First-principles data

HgK$_{2}$I$_{4}$ [Fd$\bar{3}$m] by r2SCAN+rVV10 -> ΔH$_{f}$ -1.1 eV per atom [experimental value: HgK2I4 (phase not stated): formation enthalpy = -775 kJ/mol]
GaFeCo$_{3}$Se$_{6}$ [P6$_{3}$] by r²SCAN -> ΔH$_{f}$ -0.4 eV per atom
Be$_{4}$PbO$_{5}$ [P$\bar{4}$2$_{1}$m] by r2SCAN+rVV10 -> ΔH$_{f}$ -2.6 eV per atom
CdK$_{2}$Ge$_{5}$S$_{12}$ [P1] by r2SCAN+rVV10 -> ΔH$_{f}$ -0.7 eV per atom
CuPtHf [P4/nmm] by r²SCAN -> ΔH$_{f}$ -0.7 eV per atom
Ni$_{2}$Cr$_{7}$Sb$_{8}$ [Cm] by r²SCAN -> ΔH$_{f}$ -0.1 eV per atom
MgSeO3·H2O [P1] by r2SCAN+U -> ΔH$_{f}$ -1.6 eV per atom
Mn$_{5}$Na$_{2}$Cl$_{12}$ [Pm] by r2SCAN+U+rVV10 -> ΔH$_{f}$ -1.7 eV per atom
V$_{2}$CaAs$_{2}$ [I4/mmm] by r²SCAN -> ΔH$_{f}$ -0.8 eV per atom
ThNa$_{2}$S$_{3}$ [P$\bar{3}$m1] by r2SCAN+rVV10 -> ΔH$_{f}$ -1.7 eV per atom
RhMnLaSi$_{2}$ [I$\bar{4}$m2] by r²SCAN -> ΔH$_{f}$ -0.9 eV per atom
Bi2MgHgS5 [C2/m] by r²SCAN -> ΔH$_{f}$ -0.6 eV per atom
Dy3CuSiSe7 [P63] by r2SCANh -> ΔH$_{f}$ -1.6 eV per atom
InPtTiLi [F$\bar{4}$3m] by r²SCAN -> ΔH$_{f}$ -0.8 eV per atom
LiMg2Co5Ge2 [R-3m] by r²SCAN -> ΔH$_{f}$ 0.0 eV per atom
Al$_{2}$Sr$_{3}$As$_{4}$ [C2/c] by r2SCAN+rVV10 -> ΔH$_{f}$ -1.2 eV per atom
In$_{2}$Ni$_{3}$Ca [P6/mmm] by r²SCAN -> ΔH$_{f}$ -0.2 eV per atom
Mn$_{5}$Ge$_{3}$C [P6$_{3}$/mcm] by r²SCAN -> ΔH$_{f}$ -0.1 eV per atom
TcMo [Pm$\bar{3}$m] by r²SCAN -> ΔH$_{f}$ 0.1 eV per atom
NiBiO$_{3}$ [R3] by r2SCAN+U -> ΔH$_{f}$ -1.2 eV per atom
ZnLi$_{2}$GeSe$_{4}$ [I$\bar{4}$] by r2SCAN+rVV10 -> ΔH$_{f}$ -0.9 eV per atom
CuPbTlO$_{2}$ [P$\bar{1}$] by r2SCAN+rVV10 -> ΔH$_{f}$ -0.8 eV per atom
Cu$_{4}$La$_{2}$Ba$_{2}$O$_{9}$ [P4mm] by r²SCAN -> ΔH$_{f}$ -2.1 eV per atom
V7B6S6 [R-3] by GGA-PBE -> ΔH$_{f}$ -0.9 eV per atom